- ZnO [P63mc], Na_i at the mixed-type threading dislocation (b = a+c), b = 1/3⟨11-23⟩, line direction [0001], slip plane (1-100), lowest-energy core found, one defect every 10.4 Å along the line: r²SCAN nearest-neighbour distance of Na in the bulk, charge state +1 2.15 Å, Löwdin charge of Na in the bulk, charge state +1 0.68 e